First-principles data

Formula	Space group	Functional	Transverse speed of sound in a polycrystal [km/s]	Elastic Debye temperature [K]
Cu4CrFeSn2S8	I-4m2	MACE-MPA-0 (machine-learned potential)	1.897	233.3
W2ReMoSn2	Cmcm	SevenNet-l3i5 (machine-learned potential)	1.638	205.1